crystal, space group, case, theory, density of states within about 0.2 eV of the Fermi level [states/eV per atom]
Ti3STe5, No. 156, "+3% equibiaxial strain in (0001), other strain components zero", HSE06+D3(BJ), 0.212